Simulation summary

Crystal  Case  Functional  Remark  Oxygen-17 quadrupolar coupling C_Q [MHz]
low-density a-InGaZnO$_4$ model with ρ = 5.24 g·cm⁻³  O atom (bonded to 1 In and 2 Ga; 3.82 Å from the defect) at interstitial H (charge +1; as a hydroxyl; nearest metals Ga at 2.3 Å, Zn at 2.5 Å, In at 2.6 Å, Ga at 2.8 Å and Zn at 3.4 Å)  HSE06 on r²SCAN geometries  such values missed their lab check; a learned potential made the glass; includes a lasting rearrangement of the glass  5.80